SiTiZr (space group Ima2) | PET-MAD-S 1.6 (machine-learned potential) | volume 17.6 A^3/atom
CaMgPO4F (space group C2/c) | HSE06 | calculated smallest valence-to-conduction band gap at the same k-point 7.691 eV
W3MoS3Se5 (space group P3m1) | PET-MAD-S 1.6+D3(BJ) (machine-learned potential) (remark: without LO-TO splitting) | highest Γ-point phonon frequency 415 cm⁻¹
B2 CuPd (space group Pm-3m) | PBEsol | maximum phonon frequency at Γ (simulation cell) 225.2 cm⁻¹ | VRH Poisson's ratio 0.369